Q: What does isotropic Eliashberg theory in r²SCAN give for Y4B5C4 (Immm)?
A: The superconducting transition temperature from isotropic Eliashberg theory is 6.4 K.

Q: What does PBEsol, from the optical spectrum give for Li₂CuSi (F4̄3m, cubic) (wavelength: 532, thickness: 10)?
A: The plasma frequency of the conduction electrons is 7.01 eV.